Computed values

compound	system	theory	remark	VBM weight on layer 6 from the bottom [%]	M-valley conduction band edge E<sub>c</sub> relative to the vacuum level on the upper side [eV]	contribution of layer 1 from the bottom to the conduction band minimum [%]	contribution of layer 2 from the bottom to the conduction band minimum [%]	contribution of layer 3 from the bottom to the conduction band minimum [%]	contribution of layer 4 from the bottom to the conduction band minimum [%]
6-layer stack of BN in Ab Bc Ca Bc Ca Ab stacking	site letters run upward through the stack, cations lowercase and anions uppercase	HSE06 on r²SCAN+rVV10 geometries	not checked against measurements	0.00	-0.844	1	2	13	22